Calculated properties

monoclinic Ge2O8SiW [C2/m] | DFT-r2SCAN | energy of formation: -2.01 eV per atom
Ta3NbC4 [Cmmm], +2% biaxial strain in the (001) plane | DFT-PBEsol | longest distance from Nb to its first shell of neighbours: 2.274 Å | strain normal to the (001) plane: -1.257 %
orthorhombic C2Mo2N3Nb3 [Amm2] | DFT-PBE | density of states within about 0.2 eV of the Fermi level: 0.169 states/eV per atom
monoclinic Co4Ni2Ru [Cm], +1.6% biaxial strain in the (010) plane | PET-OMat-S (machine-learned potential) | volume: 11.6 Å³ per atom
tetragonal AlAs2In2Sb [I-4m2] | DFT-PBE | elastic constant C44: 32.02 GPa | Poisson's ratio (Hill average): 0.278 | Vickers hardness (empirical estimate): 3.838 GPa | longitudinal speed of sound in a polycrystal: 4.083 km/s | transverse speed of sound in a polycrystal: 2.264 km/s | elastic Debye temperature: 243.0 K
orthorhombic H3SbZr [Cmcm] | PET-OMat-S (machine-learned potential) (remark: without LO-TO splitting) | top optical phonon: 1233 cm⁻¹
monoclinic LuMg8Rb2Sb8Y [C2/m], -1% biaxial strain in the (001) plane | DFT-PBEsol (remark: doubtful: the gap is so narrow that the bands may be crossed or inverted) | computed smallest direct gap: 0.420 eV
triclinic O14P4TiV [P1], +2% biaxial strain in the (001) plane | PET-OMat-S (machine-learned potential) | volume: 13.8 Å³ per atom
Ca3Cu2O4Cl2 [I4/mmm] | DFT (LDA) | density of states within about 0.4 eV of the Fermi level: 0.148 states/eV per atom
monoclinic NbSi8Ti3 [Cm] | PET-MAD-S 1.6 (machine-learned potential) | shear modulus (Hill average): 100.7 GPa | Young's modulus (Hill average): 241.3 GPa
orthorhombic CoF4K2 [Fmmm] | PBE+U | largest spin moment on one atom: 2.719 μB
hexagonal CSi [P-6m2], -2% uniaxial strain along [1-100] | GFN1-xTB (tight binding) | energy relative to the unstrained cell: 6.632 meV/atom | uniaxial stress, positive in tension: -6.718 GPa